Simulation summary

With r2SCAN on HSE06 geometries, we obtain for a pair made of a Cl substitutional on O and a Ga substitutional on Zr (Cl_O–Ga_Zr) in monoclinic zirconia (charge -1, spin 1/2, on the O site with 3 Zr at a mean 2.09 Å, about C1 symmetry, nucleus: Zr with 7 O at 2.05 to 2.30 Å, 5.64 Å from the atom with the most spin) (remark: hardly checked against measurements for such a metal; this charge is never the stable one; the orbital term is left out, and may be large; the isotropic part lacks core polarization; in a test radical the isotropic part was over 25% off the all-electron value) an anisotropic component (A∥ − A_iso)/2 of the ⁹¹Zr hyperfine tensor of 0.44 MHz.
Calculations on a pair made of a F substitutional on O and an Y substitutional on Hf (F_O–Y_Hf) in HZO (HfZrO4) (#7) (polar orthorhombic phase, Hf and Zr in alternate (001) planes, charge -1, spin 1/2, on the O site with 1 Hf and 2 Zr at a mean 2.11 Å, about C1 symmetry, nucleus: Zr with 6 O at 2.11 to 2.39 Å and 1 F at 2.18 Å, with the most spin) with HSE06 (remark: hardly checked against measurements for such a metal; this charge is never the stable one; the orbital term is left out, and may be large; the isotropic part lacks core polarization) yield an anisotropic component (A∥ − A_iso)/2 of the ⁹¹Zr hyperfine tensor of -13.3 MHz.